Q: What does HSEsol give for SiGe (No. 4) (periodic 2/2 multilayer)?
A: The median optical transition energy is 3.174 eV.

Q: What does MACE-MPA-0 (machine-learned potential) give for Zr3Ta3AlIr intermetallic (No. 155) (periodic 2/2 multilayer)?
A: The isotropic shear modulus μ (Hill approximation) is 54.01 GPa, the Hill-averaged Young's modulus is 144.8 GPa, the C11 is 221.0 GPa, the C12 is 110.4 GPa, the C13 is 126.2 GPa and the C33 is 198.3 GPa.